Computed values

formula, space group, experiment, theory, result
K2PtF4Cl2, "I4/mmm, tetragonal", -, PBEsol, lowest zone-centre optic mode frequency (negative when imaginary) -77.52 cm^-1; mean clamped-ion dielectric constant 2.770; orientationally averaged refractive index in the long-wavelength limit 1.665; Δn (n_e − n_o) 0.192
K2InLiTeSe, I212121, -, PET-MAD-S 1.6 (machine-learned potential), lowest zone-centre optic mode frequency (negative when imaginary) -112.5 cm^-1
YRuGa, P-62m, -, PET-OMat-S (machine-learned potential), lowest zone-centre optic mode frequency (negative when imaginary) 61.12 cm^-1
CuGa3P2S2, "P-4m2, tetragonal", -, SG4, lowest zone-centre optic mode frequency (negative when imaginary) 66.98 cm^-1
Cs2KAuF6, "Fm-3m, cubic", -, MACE-MPA-0 (machine-learned potential), lowest zone-centre optic mode frequency (negative when imaginary) -107.9 cm^-1
GeSi2C2Sn, I-4m2, -, PBEsol, lowest zone-centre optic mode frequency (negative when imaginary) 117.6 cm^-1
Ag3TeO4F, "P-43m, cubic", -, SevenNet-0 (machine-learned potential), lowest zone-centre optic mode frequency (negative when imaginary) 31.67 cm^-1
TlNaCdO2, C2/m, -, HSE06, lowest zone-centre optic mode frequency (negative when imaginary) 27.80 cm^-1
CsZnAs, "P-6m2, hexagonal", -, PBEsol, "lowest zone-centre optic mode frequency (negative when imaginary) 61.04 cm^-1; directionally averaged lattice thermal conductivity κ_L at 300 K 2.689 W/(m K); lattice thermal conductivity perpendicular to the c axis at 300 K 3.244 W/(m K); c-axis component of the lattice thermal conductivity tensor at 300 K 1.578 W/(m K); isotopically pure lattice thermal conductivity κ_pure at 300 K, averaged over x, y and z 2.719 W/(m K)"
lithium telluride, "P63/mmc, hexagonal", -, PET-OMAD-S (machine-learned potential), lowest zone-centre optic mode frequency (negative when imaginary) 61.21 cm^-1
silver indium telluride, "P-4m2, tetragonal", "AgInTe2 (chalcopyrite, I-42d): thermal conductivity = 0.015 W/(cm K), or 1.5 W/(m K)", r2SCAN, "lowest zone-centre optic mode frequency (negative when imaginary) 29.70 cm^-1; directionally averaged lattice thermal conductivity κ_L at 300 K 2.459 W/(m K); isotopically pure lattice thermal conductivity κ_pure at 300 K, averaged over x, y and z 2.469 W/(m K)"
V4CuZn, P4/mmm, -, PET-OMat-S (machine-learned potential), lowest zone-centre optic mode frequency (negative when imaginary) 65.20 cm^-1